First-principles data

Crystal	Space group	Method	Result
triclinic C15H16O2S2	P-1, No. 2	r2SCAN+rVV10	hole effective mass mh* at 4° to the [1−10] axis 3.1 m_e; hole effective mass mh* at 7° to the [111] axis 5.0 m_e; hole effective mass mh* at 21° to the [11−1] axis 14 m_e
tetragonal Rb2HgSeBr6	I4/mmm, No. 139	r2SCAN+rVV10	ab-plane hole mass 4.9 m_e; hole effective mass along the c axis 0.28 m_e
monoclinic BaMn2FeSi2O9	C2, No. 5	r2SCAN+U	hole effective mass along the c axis 14 m_e; b-axis hole mass mh,b 25 m_e
KCu2TcBr8	P-1	r2SCAN+rVV10	hole effective mass mh* at 5° to the [10−1] axis 3.0 m_e; mh* (13° from b*) 7.8 m_e; hole effective mass mh* at 25° to the [101] axis 24 m_e
tetragonal GdBi2O4I	P4/mmm, No. 123	DFT-r2SCAN	ab-plane hole mass 0.52 m_e
orthorhombic BaCu2(PO4)2·H2O	P2_12_12_1, No. 19	DFT-r2SCAN	b-axis hole mass mh,b 23 m_e
NaLi2(NH)(NH2)	Pm	DFT-r2SCAN	b-axis hole mass mh,b 0.80 m_e; hole effective mass along the a axis 4.8 m_e
monoclinic Cs3KIn2Cl6	C2/m, No. 12	r2SCAN+rVV10	hole effective mass mh* at 13° from [100] 2.2 m_e; b-axis hole mass mh,b 3.5 m_e; hole effective mass mh* at 13° from the (001) normal 12 m_e
Tl3YCl6	C2	r2SCAN+rVV10	hole effective mass mh* at 18° from [100] 1.9 m_e; b-axis hole mass mh,b 2.4 m_e; hole effective mass mh* at 18° from the (001) normal 5.8 m_e
monoclinic Ca2OClF	C2/m, No. 12	DFT-r2SCAN	b-axis hole mass mh,b 5.7 m_e; hole effective mass mh* at 6° from [100] 22 m_e
trigonal Bi4SiSe7	P-3m1, No. 164	r2SCAN+rVV10	ab-plane hole mass 0.92 m_e; hole effective mass along the c axis 1.4 m_e
hexagonal Ca3Be6(B3O10)(BO3)2F	P6_3/m, No. 176	DFT-r2SCAN	ab-plane hole mass 24 m_e; hole effective mass along the c axis 1.2 m_e